First-principles data

r²SCAN with the gap of HSE06, with independent particles run on ScMgRhSn (F4̄3m), gap: HSE06, wavelength: 365, period: 100, width: 35, height: 150 finished: real part of the film's complex refractive index at 365 nm = 4.09, k (film, λ = 365 nm) = 2.43
r²SCAN with the gap of G0W0 from r²SCAN, with independent particles run on TmGeO (R-3m), gap: G0W0, wavelength: 365, period: 100, width: 30, height: 150 finished: real part of the film's complex refractive index at 365 nm = 3.84, k (film, λ = 365 nm) = 1.24
r²SCAN, with independent particles run on YMgGa (P6₃/mmc), gap: HSE06, wavelength: 365, period: 100, width: 30, height: 180 finished: real part of the film's complex refractive index at 365 nm = 2.85, k (film, λ = 365 nm) = 2.63
r²SCAN+U, with independent particles run on delafossite cuprous ferrite (R3̄m), gap: own, wavelength: 365, period: 100, width: 30, height: 150 finished: real part of the film's complex refractive index at 365 nm = 2.84, k (film, λ = 365 nm) = 1.14
r²SCAN, with independent particles run on Ca5YPbCBiO (Pmmm), gap: HSE06, wavelength: 365, period: 100, width: 30, height: 150 finished: real part of the film's complex refractive index at 365 nm = 2.79, k (film, λ = 365 nm) = 1.96
r²SCAN, with independent particles run on Cu2MgO4 (I41/a), gap: own, wavelength: 365, period: 100, width: 30, height: 150 finished: real part of the film's complex refractive index at 365 nm = 1.77, k (film, λ = 365 nm) = 2.25
r²SCAN, with independent particles run on Ca₃PrGe₄ (Pmm2), gap: HSE06, wavelength: 365, period: 100, width: 30, height: 150 finished: real part of the film's complex refractive index at 365 nm = 2.92, k (film, λ = 365 nm) = 2.59
r²SCAN+rVV10, with independent particles run on RuTeSe (P213), gap: own, wavelength: 365, period: 100, width: 30, height: 150 finished: real part of the film's complex refractive index at 365 nm = 4.02, k (film, λ = 365 nm) = 2.70
r²SCAN, with independent particles run on Ta2VSi6 (C222), gap: HSE06, wavelength: 365, period: 100, width: 30, height: 150 finished: real part of the film's complex refractive index at 365 nm = 3.92, k (film, λ = 365 nm) = 2.45
PBEsol with the gap of HSE06, with independent particles run on Sc₃Pd₂AuSiSb₂ (Imm2), gap: HSE06, wavelength: 365, period: 100, width: 30, height: 150 finished: real part of the film's complex refractive index at 365 nm = 3.20, k (film, λ = 365 nm) = 2.73
PBEsol, with independent particles run on PrCr₂Si₂C (P4/mmm), gap: HSE06, wavelength: 365, period: 100, width: 30, height: 150 finished: real part of the film's complex refractive index at 365 nm = 2.83, k (film, λ = 365 nm) = 2.45
r²SCAN, with independent particles run on Bi₂SeS₂ (Pnma), gap: own, wavelength: 365, period: 100, width: 30, height: 150 finished: real part of the film's complex refractive index at 365 nm = 3.82, k (film, λ = 365 nm) = 3.02
r²SCAN with the gap of G0W0 from r²SCAN, with independent particles run on Hf₂Zr₂Os₂PdPtSb₄ (Pmm2), gap: G0W0, wavelength: 365, period: 100, width: 30, height: 150 finished: real part of the film's complex refractive index at 365 nm = 4.02, k (film, λ = 365 nm) = 2.80
r²SCAN, with independent particles run on Ti2Sn8O5 (P21), gap: HSE06, wavelength: 365, period: 100, width: 30, height: 150 finished: real part of the film's complex refractive index at 365 nm = 3.24, k (film, λ = 365 nm) = 2.61
r²SCAN with the gap of HSE06, with independent particles run on Ag3Ru4Te8Cl3 (Pmn21), gap: HSE06, wavelength: 365, period: 100, width: 30, height: 150 finished: real part of the film's complex refractive index at 365 nm = 3.62, k (film, λ = 365 nm) = 2.12
r²SCAN with the gap of G0W0 from r²SCAN, with independent particles run on Mg₃BiN (Pm3̄m), gap: G0W0, wavelength: 365, period: 100, width: 30, height: 150 finished: real part of the film's complex refractive index at 365 nm = 4.42, k (film, λ = 365 nm) = 1.70
r²SCAN, with independent particles run on Ga2BiSb2 (P3m1), gap: HSE06, wavelength: 365, period: 100, width: 30, height: 150 finished: real part of the film's complex refractive index at 365 nm = 3.34, k (film, λ = 365 nm) = 2.81
r²SCAN with the gap of G0W0 from r²SCAN, with independent particles run on half-Heusler HfCoAs, gap: G0W0, wavelength: 365, period: 100, width: 30, height: 150 finished: real part of the film's complex refractive index at 365 nm = 4.33, k (film, λ = 365 nm) = 2.22
r²SCAN, with independent particles run on Ta₃WSe₂ (P4mm), gap: HSE06, wavelength: 365, period: 100, width: 30, height: 150 finished: real part of the film's complex refractive index at 365 nm = 2.75, k (film, λ = 365 nm) = 2.22
r²SCAN with the gap of HSE06, with independent particles run on ScInSnSe4 (R3m), gap: HSE06, wavelength: 365, period: 100, width: 30, height: 150 finished: real part of the film's complex refractive index at 365 nm = 3.80, k (film, λ = 365 nm) = 2.10
r²SCAN, with independent particles run on Ni₃GaO₇ (P1̄), gap: own, wavelength: 365, period: 100, width: 30, height: 150 finished: real part of the film's complex refractive index at 365 nm = 2.41, k (film, λ = 365 nm) = 1.78